r2SCAN+rVV10//rev-vdW-DF2 run on the reaction SiH3Cl* → SiH2Cl* + H* on Ni/Si-terminated NiSi(010) (axes b < a < c) (remark: not checked against measurements) finished: reaction energy at infinite separation of the adsorbed species = -0.64 eV